DFT-PBEsol gives HfRhGa (Pnma) (remark: without LO-TO splitting) an ω_max(Γ) of 274 cm^-1.
DFT-r2SCAN gives Ca2Au4Zn3Ga (P-4m2) (-3% uniaxial strain along [110]) a volume per atom of 20 Å³/atom.
r2SCAN+D3(BJ) predicts that C16H6F4N2O2 (No. 14) has a theoretical minimum direct band gap of 1.111 eV.
DFT-PBEsol gives Co3Ni4Pt (No. 10) a ⟨d⟩ from the Pt site to its 12 NNs of 2.534 Å.
DFT-PBEsol gives NiCuO6 (No. 148) a density of states within about 0.2 eV of the Fermi energy of 0.786 states/eV per atom.
DFT-HSE06 predicts that SrAl2P2 (No. 194) has a theoretical band gap of 0.7 eV.
GW (G₀W₀@PBEsol) gives SbGa3Se4Te2 (No. 8) (+0.8% [100] uniaxial strain) a theoretical minimum direct band gap of 1.834 eV.
PBE0 predicts that Zn2In2As2SeS (No. 6) has a theoretical band gap of 1.5 eV.
r2SCAN+SOC gives HfTi2Zn2Al2 (No. 8) (ordered, space group Cm, 70% unlike pairs) (remark: doubtful: it includes the strain energy of another functional's geometry) a formation energy of -0.4 eV/atom.
DFT-PBEsol gives AgCuHgSnTe4 (No. 82) (-1.5% [100] uniaxial strain) a strain energy of 0.644 meV per atom and a tension-positive uniaxial stress of -0.423 GPa.
MACE-MPA-0 (machine-learned potential) gives BiSc3O6 (No. 148) a c44 of 45.80 GPa, a ν_VRH of 0.292, a longitudinal acoustic velocity (polycrystalline average) of 6.342 km s⁻¹, a S-wave velocity of the polycrystalline material of 3.438 km s⁻¹ and a Debye temperature Θ_D from the average sound velocity of 472.5 K.
DFT-PBEsol gives Ga2NSb (No. 156) (+1.5% shear, axes [1-100] and [0001]) (remark: doubtful) a strain energy of 0.128 meV per atom.
DFT-PBEsol predicts that potassium hexafluoroantimonate (KSbF6) (No. 225) (+1% [001] uniaxial strain) has a total (electronic + ionic) dielectric constant of 3.
DFT-PBEsol gives SnGa4Te7 (No. 7) a formation energy of -0.3 eV/atom.
DFT-r2SCAN predicts that 9R-zinc sulphide has a harmonic average of the effective mass of holes over crystal directions of 0.439 m₀, a Hill-averaged shear modulus G_H of 35.43 GPa, an E_Hill of 92.37 GPa, a c11 of 129.2 GPa and a c12 of 58.77 GPa. As measured, ZnS (phase not stated) has a hole mass of 0.57 m_e (average weighted mass) and a Young's modulus of 74.5 GPa (CVD). As measured, ZnS (β, F-43m) has a shear modulus of 31.8 GPa (polycrystal).
DFT-r2SCAN predicts that SrPbGe2O6 (No. 225) (-1.5% [111] uniaxial strain) has a volume per atom of 11 Å³/atom.
DFT-HSE06 gives MgCoNi3O8 (No. 166) (biaxial ε_∥ = -1.5%, (11-20) plane) a volume per atom of 10 Å³/atom.
HSEsol predicts that Os2Sb2TeS (No. 2) (-3.6% [010] uniaxial strain) has a theoretical minimum direct band gap of 1.334 eV.
DFT-r2SCAN gives YLuCd2P2O2 (P2/m) a strong optical absorption onset E_onset at 10 μm⁻¹ of 2.882 eV, a reflectance at 589 nm of 28.16 %, a n at 589 nm of 3.261, an extinction coefficient at 589 nm of 0.034, a n at 193 nm of 1.367 and an extinction coefficient at 193 nm of 2.007.
M05 predicts that MgZn5S6 (No. 21) (-2% [001] uniaxial strain) has a theoretical minimum direct band gap of 4.425 eV and a median optical excitation energy of 8.624 eV.
DFT-PBEsol gives CrFe5Al2 (No. 139) (+2.4% [001] uniaxial strain) a cell length a of 3.903 Å, a c-axis length of 11.59 Å, a D_calc of 7.245 g/cm3, an average nearest-neighbor distance ⟨d_NN⟩ of 2.408 Å, a shortest Al–X distance (X in the first shell) of 2.475 Å and a maximum distance from Al to its first-shell neighbors of 2.902 Å.
HSE03 predicts that TaSiGe (No. 151) (-1.6% [0001] uniaxial strain) has a theoretical band gap of 0.0 eV. As measured, unstrained TaSiGe (phase not stated) has a band gap of 0 eV (metallic, no gap).
DFT-r2SCAN gives Cd7S6Te (No. 166) a volume per atom of 21 Å³/atom.
SevenNet-l3i5 (machine-learned potential) predicts that Ga4SiC4 (No. 186) has a Hill-averaged shear modulus G_H of 86.16 GPa, an E_Hill of 217.1 GPa, a c11 of 299.6 GPa, a c12 of 120.0 GPa, a c13 of 71.41 GPa and a c33 of 247.4 GPa.